First-principles data

Q: What does optB88-vdW give for the neutral K vacancy (V(K)) in KTlTeSe4 in No. 8 (supercell size: 28 atoms, reference: pure elements) (remark: doubtful: it includes the strain energy of another functional's geometry)?
A: The formation energy is 3.2 eV.

Q: What does r2SCAN+rVV10 give for a neutral Zn vacancy (site 2 of 4) in YSc3Zn8 in P3m1 (36-atom cell, from the pure elements)?
A: The formation energy is 2.0 eV.

Task: estimate the BEEF-vdW result for the neutral Pd vacancy (V(Pd)) (next to 2 Au and 10 Pd) in Pd8Au in No. 139 (27-atom host supercell, Au-rich regime) (remark: doubtful: it includes the strain energy of another functional's geometry).
Answer: formation energy 0.9 eV

Task: estimate the MACE-MPA-0+D3(BJ) (machine-learned potential) result for the neutral In vacancy (V(In)) (site 7 of 7) in ordered In0.875Ga0.125Se in No. 156 (supercell size: 48 atoms, reference: pure elements).
Answer: formation energy 2.0 eV

Q: What does hybrid DFT (HSE06) give for a neutral Cu vacancy in Ni4CuAl3 in P4/mmm (32-atom cell, from the pure elements) (remark: doubtful: it includes the strain energy of another functional's geometry)?
A: The formation energy is 1.3 eV.

Task: estimate the PET-OMat-S (machine-learned potential) result for neutral Al on the As site (Al(As)) (site 2 of 4) in In4Al3As4Sb3 in No. 8 (supercell size: 42 atoms, reference: pure elements).
Answer: formation energy 1.9 eV

Task: estimate the AM05 result for the neutral Ag vacancy (V(Ag)) (next to 9 Ag and 3 In) in Au2Ag2In in No. 160 (supercell size: 35 atoms, reference: pure elements) (remark: doubtful: it includes the strain energy of another functional's geometry).
Answer: formation energy 1.0 eV

Q: What does SevenNet-0 (machine-learned potential) give for a neutral Se interstitial (Se(i)) in ordered MoReS3.5Se0.5 in No. 6 (supercell size: 24 atoms, reference: pure elements) (remark: doubtful: it includes the strain energy of another functional's geometry)?
A: The formation energy is 2.6 eV.

Task: estimate the DFT (PBEsol) result for a neutral Ba vacancy in BaMg2AuZn in I4mm (25-atom cell, from the pure elements).
Answer: formation energy 2.8 eV

Q: What does r2SCAN+rVV10 give for a neutral Cu interstitial in Lu2GeSiO7 in Cm (33-atom cell, from the pure elements) (remark: doubtful: it includes the strain energy of another functional's geometry)?
A: The formation energy is 3.8 eV.

Task: estimate the DFT (PBEsol) result for a neutral Sc interstitial (Sc(i)) in Ca2ScAg3 in No. 123 (supercell size: 24 atoms, reference: pure elements).
Answer: formation energy 2.8 eV

Q: What does AM05 give for the neutral Te vacancy (V(Te)) (site 3 of 3) in ordered Hg0.5Zn0.5S0.5Te0.5 in No. 156 (supercell size: 36 atoms, reference: pure elements) (remark: doubtful: it includes the strain energy of another functional's geometry)?
A: The formation energy is 1.7 eV.

Q: What does DFT (r2SCAN) give for neutral H at an interstitial site (H(i)) in TiTa3O6 in No. 148 (supercell size: 40 atoms, reference: pure elements)?
A: The formation energy is -0.1 eV.

Q: What does BEEF-vdW give for a neutral Hf interstitial (Hf(i)) in Hf3PtSe8 in No. 164 (supercell size: 36 atoms, reference: pure elements) (remark: doubtful: it includes the strain energy of another functional's geometry)?
A: The formation energy is -0.2 eV.

Task: estimate the DFT (r2SCAN) result for the neutral Sr vacancy (V(Sr)) (site 2 of 2) in Sr3MnN3 in No. 63 (supercell size: 28 atoms, reference: pure elements).
Answer: formation energy 2.4 eV

Task: estimate the DFT (PBEsol) result for neutral N at an interstitial site (N(i)) in Mo2Ir3Rh3 in No. 187 (supercell size: 24 atoms, reference: pure elements).
Answer: formation energy 2.1 eV